| Formula | Symmetry | Functional | V/N [A^3/atom] |
|---|---|---|---|
| trigonal Ti3Ag2Al4 | P-3m1 | DFT-r2SCAN | 16 |
| rhombohedral Sc2PS | R-3m | r2SCAN+rVV10 | 18 |